DFT results

crystal; symmetry; functional; result; experiment
LiMnTiCl6; P312, no. 149; r²SCAN+U+rVV10; volume 22 Å^3/atom; -
NiRhO(AsO4); C2/c, no. 15; r²SCAN; net magnetic moment μ 0.0 μ_B/atom; -
CsZnAs; Cmcm, no. 63; r²SCAN+rVV10; volume 36 Å^3/atom; -
BaAuSb2; P2_1/m, no. 11; r²SCAN; net magnetic moment μ 0.0 μ_B/atom; -
HfIrSn; P-62c, no. 190; GGA-PBE; net magnetic moment μ 0.0 μ_B/atom; -
CaSc2Ni7Be2; R-3m, no. 166; r²SCAN; net magnetic moment μ 0.0 μ_B/atom; -
CsRbPa2Se6; Fm-3m, no. 225; r²SCAN; net magnetic moment μ 0.0 μ_B/atom; -
KCuO; I4/mmm, no. 139; r²SCAN; "ρ 3.36 g/cm³; energy above the lowest-energy combination of other phases -60 meV/atom; energy of cohesion 3.62 eV atom⁻¹"; KCuO (KAgO type, I-4m2): density 3.27 g/cm³ (directly measured density)